Q: What does GGA-PBEsol give for Ga4In2P3Sb3 (P3m1)?
A: The calculated occupied-unoccupied gap is 0.000 eV.

Q: What does optB86b-vdW+U give for Cr2MgTe4 (I41/amd)?
A: The calculated occupied-unoccupied gap is 0.048 eV.

Q: What does GGA-PBEsol give for manganese at the vanadium position (Mn_V) in a sheet of VTe4 (1 of 4 replaced) (remark: doubtful: the moment doesn't fit the electron count, so bands are partly filled on this k-mesh)?
A: The calculated occupied-unoccupied gap is 0.000 eV.

Q: What does HSE06 give for magnesium at the gallium position (MgGa) (site 1 of 2) in GaB2P3 (P3m1) (1 of 8 replaced)?
A: The calculated occupied-unoccupied gap is 0.000 eV.

Task: estimate the HSE06 result for nitrogen at the oxygen position (NO) (site 1 of 2) in BiCd2AcO6 (R3) (1 of 18 replaced).
Answer: calculated occupied-unoccupied gap 1.785 eV, total spin magnetic moment of the cell 1 μB and largest on-site spin moment 0.797 μB

Task: estimate the HSE06 result for a neutral aluminum vacancy defect (VAl) (next to 1 P and 3 Sb) in AlGaPSb (P3m1) (cell size N_atoms = 48).
Answer: calculated occupied-unoccupied gap 0.000 eV

Task: estimate the GGA-PBEsol result for a neutral sodium vacancy defect (VNa) in BiNa2Cs (R-3m) (cell size N_atoms = 32) (remark: doubtful: the moment doesn't fit the electron count, so bands are partly filled on this k-mesh).
Answer: calculated occupied-unoccupied gap 0.000 eV

Q: What does r2SCAN+D3(BJ)-ATM give for phosphorus at the oxygen position (PO) in palladinite (PdO) (1 of 16 replaced)?
A: The calculated occupied-unoccupied gap is 0.000 eV.